First-principles data

r2SCAN (VASP) run on carborundum [P63mc, no. 186], P substituting for C at the (0001) single Shockley-type stacking fault, (3,1) in Zhdanov notation,, 4H polytype, Zhdanov symbol read towards the Si-terminated face, charge state q = +1 finished: Bader charge on P at the site closest to the fault plane = -2.1 e, minimum P–Si separation for the site nearest the fault plane = 2.143 Å, distance of the P atom from its nominal position when occupying the site nearest the fault plane = 0.02 Å, Bader charge on P in the bulk-like region far from the fault = -2.1 e, shortest nearest-neighbour distance d(P–Si) at a site remote from the fault = 2.143 Å, off-center displacement of P far from the fault = 0.03 Å